Computed values

Calculations on ordered Sn0.25Ge0.25Si0.5O2 (C2, #5) with MACE-MPA-0 (machine-learned potential) yield a polycrystalline shear modulus in the Voigt-Reuss-Hill approximation of 24.58 GPa, a polycrystalline Young's modulus (Hill) of 50.38 GPa, a maximum zone-centre phonon frequency ω_max of the modelled cell of 1042 cm^-1 and an energy relative to the composition-weighted average of SnSiO4 and GeSiO4 in their C2221 forms of -0.806 meV atom⁻¹.

With PET-OMat-S (machine-learned potential), we obtain for FeTeS (Pmn21, #31) a polycrystalline shear modulus in the Voigt-Reuss-Hill approximation of 76.60 GPa, a polycrystalline Young's modulus (Hill) of 186.3 GPa, a Poisson's ratio (Voigt–Reuss–Hill average) of 0.216, a longitudinal wave velocity of the polycrystalline aggregate of 5.552 km s⁻¹, an aggregate shear-wave velocity VS of 3.342 km s⁻¹ and an elastic-constant Debye temperature TD of 424.7 K.

With PET-MAD-S 1.6 (machine-learned potential), we obtain for Ru2RhPt (Pmm2, #25) a polycrystalline shear modulus in the Voigt-Reuss-Hill approximation of 115.9 GPa, a polycrystalline Young's modulus (Hill) of 306.3 GPa and a Poisson's ratio (Voigt–Reuss–Hill average) of 0.321.

With PET-OMat-S (machine-learned potential), we obtain for RuCoNiPt2Al5 (Amm2, #38) a polycrystalline shear modulus in the Voigt-Reuss-Hill approximation of 65.42 GPa, a polycrystalline Young's modulus (Hill) of 174.7 GPa, a maximum zone-centre phonon frequency ω_max of the modelled cell of 354.6 cm^-1, an energy relative to the composition-weighted average of RuCoNi3Al5 and RuCoPt3Al5 in their Amm2 forms of -1.202 meV atom⁻¹, a Poisson's ratio (Voigt–Reuss–Hill average) of 0.336 and a longitudinal wave velocity of the polycrystalline aggregate of 5.345 km s⁻¹.

Calculations on VMnB2 (Amm2) with MACE-MPA-0 (machine-learned potential) yield a polycrystalline shear modulus in the Voigt-Reuss-Hill approximation of 173.0 GPa, a polycrystalline Young's modulus (Hill) of 415.5 GPa, a Poisson's ratio (Voigt–Reuss–Hill average) of 0.201, a longitudinal wave velocity of the polycrystalline aggregate of 8.654 km s⁻¹, an aggregate shear-wave velocity VS of 5.294 km s⁻¹ and an elastic-constant Debye temperature TD of 850.2 K.

With MACE-MPA-0+D3(BJ) (machine-learned potential), we obtain for ordered CdS0.25Se0.25Te0.5 (Cm, #8) a polycrystalline shear modulus in the Voigt-Reuss-Hill approximation of 12.25 GPa, a polycrystalline Young's modulus (Hill) of 33.60 GPa, a Poisson's ratio (Voigt–Reuss–Hill average) of 0.372, a longitudinal wave velocity of the polycrystalline aggregate of 3.310 km s⁻¹, an aggregate shear-wave velocity VS of 1.494 km s⁻¹ and an elastic-constant Debye temperature TD of 159.9 K.

With GFN1-xTB (tight binding), we obtain for ordered Sn0.125Si0.375Ge0.5 (P-43m, #215) a polycrystalline shear modulus in the Voigt-Reuss-Hill approximation of 31.95 GPa, a polycrystalline Young's modulus (Hill) of 83.90 GPa and an energy relative to the composition-weighted average of SiGe and SnGe in their F-43m forms of -25.55 meV atom⁻¹.

Calculations on InGaAlAs3 (P3m1, #156) with PBEsol yield a polycrystalline shear modulus in the Voigt-Reuss-Hill approximation of 34.98 GPa, a polycrystalline Young's modulus (Hill) of 89.13 GPa, a single-crystal elastic constant C11 of 117.5 GPa, a single-crystal elastic constant C12 of 41.59 GPa and a single-crystal elastic constant C13 of 35.87 GPa.